DFT results

Calculations on the reaction O-H* + Ge2H6 → O-GeH3* + GeH4 (first ligand exchange; GeH3 = germyl) on α-cristobalite SiO2(101) with a single-silanol density of 4.9 nm⁻² (computational cell spanning 1.63 nm^2) with HSE06-D3(BJ)//r2SCAN+rVV10 yield a calculated initial band gap Eg of the thin slab with its surface states of 7.75 eV, a top of the slab's occupied states referenced to vacuum before the step of -9.19 eV, a vacuum-referenced LUMO level of the slab prior to the reaction of -1.44 eV, a calculated HOMO–LUMO gap of the thin slab at the TS (including surface states) of 4.15 eV, a calculated energy gap of the reacted thin slab including surface states once any gaseous product has left of 7.33 eV and a position of the slab's highest filled level on the vacuum scale following the reaction and release of any volatile product of -8.53 eV.